DFT results

crystal; system; method; remark; result
the reaction CH3CHC(O)CHCCHCHCH* → CH3CHC(O)CHCCHCHC* + H* on Ru(0001); -; r2SCAN+rVV10//rev-vdW-DF2; not checked against measurements; reaction energy (each species adsorbed separately) -0.39 eV
reaction SiI* + H* → HI* + Si* on Ru/Si-terminated CsCl-type RuSi(110); -; rev-vdW-DF2; not checked against measurements; reaction energy (each species adsorbed separately) 1.18 eV
native copper oxide modeled as Cu2O(100) with 5.6 bridging OH nm⁻²; "reaction RuCp2 → C10H9Ru* + H* (by C-H scission, and then H2O leaves to the gas, taking the surface's OH with it; RuCp2 = bis(cyclopentadienyl)ruthenium), surface cell area 1.43 nm²"; rev-vdW-DF2//r2SCAN+rVV10; "not checked against measurements; the gaseous product is hardly bound there"; reaction energy (from the separated reactants to the adsorbed products) 0.41 eV
Si(CH3)2(OC(CH3)(CHC(CH3)(O)))* → acac* + Si(CH3)2* on Ir(111); acac: acetylacetonate; RPBE//rev-vdW-DF2; not checked against measurements; reaction energy (each species adsorbed separately) 0.03 eV
amorphous Al2O3 surface with an OH density of 7.2 nm⁻²; "reaction MoCl5 → MoCl4* + Cl* at a full inhibitor layer of methanesulfonic acid (bound by MeSO3H + OH* → CH3SO3* + H2O; 3.6 per nm²), less one molecule per cell,, surface cell area 1.11 nm²"; r2SCAN+rVV10; "not checked against measurements; one patch of a glass that a learned potential made; the slab has a lower form"; reaction energy (from the separated reactants to the adsorbed products) -1.48 eV
CH2C(O)CHCCH* fragmentation step giving CH2C(O)CHC* + CH* on an Mo(110) slab; -; rev-vdW-DF2; not checked against measurements; reaction energy (each species adsorbed separately) -0.28 eV
the reaction COOH* → CO* + OH* on Ni/Si-terminated NiSi(010) (axes b < a < c); -; RPBE//rev-vdW-DF2; not checked against measurements; reaction energy (each species adsorbed separately) -0.83 eV
H-covered Ge(001)-2×1; reaction H* + H* → H2(g) (recombinative desorption) at the two atoms of one dimer (Ge-H and Ge-H), 2.56 nm² supercell; RPBE//r2SCAN+rVV10; not checked against measurements; "reaction energy (to the separated products) 0.86 eV; reaction energy (to the adsorbed products, before desorption) 0.88 eV; desorption energy of the gaseous product -0.02 eV"
elementary step CH4* → CH3* + H* on CHC-covered Rh(111) with 4.0 preadsorbed CHC per nm²; supercell area of 1.01 nm²; rev-vdW-DF2; "not checked against measurements; the surface itself rearranges; the layer rearranges into a lower form than its reference"; reaction energy (each species adsorbed separately) 0.17 eV
clean Cu(111); "reaction C6H13S* + H2 → HexSH + H* at a full inhibitor layer of hexanethiol (bound by HexSH → C6H13S* + ½ H2; 6.1 per nm²), surface cell area 1.48 nm²"; optB88-vdW//r2SCAN+rVV10; r2SCAN+rVV10 missed its lab check on layers' densities and losses; "reaction energy (from the separated reactants to the adsorbed products) 0.47 eV; reaction energy (from the separated reactants to the separated products) 2.00 eV; desorption energy of the gaseous product 1.53 eV"
surface step H2* + F* → HF* + H* over Si-terminated MoSi2(112) (tetragonal phase); -; optB88-vdW//rev-vdW-DF2; not checked against measurements; reaction energy (each species adsorbed separately) 1.06 eV
the reaction Ir(CH2CHCH2)(CO)3* + H* → Ir(CO)3* + CH3CHCH2* on Al/Ir-terminated IrAl(110); -; RPBE//rev-vdW-DF2; this method puts whole depositions too far uphill; reaction energy (each species adsorbed separately) -0.54 eV